amorphous Ta2O5, reaction Ta-O + NH3 → Ta-NH2 + H-O of one molecule with one Ta-O bond, at one 2.07 Å bond picked as typical, with the attacked Ta bonded to 6 O, and the leaving O to 3 Ta at angles of 106° and 106° to the bond, with the molecule beside it, before it reacts
functional: r²SCAN+rVV10
remark: a learned potential made the glass; other bonds change too
r(Ta_attacked–O_leaving): 2.05 Å
distance of the molecule's nitrogen atom from the attacked tantalum atom: 3.37 Å
N(molecule)–H(transferred) distance: 1.06 Å
internuclear distance r from the migrating H to the leaving-group O: 2.12 Å